DFT results

Task: estimate the ωB97M-V//ωB97X-D3(BJ) result for the dissociation of SiOFBr⁻ into SiOBr⁻ and F in the gas phase (remark: not checked against measurements).
Answer: energy change on dissociation at 0 K 4.45 eV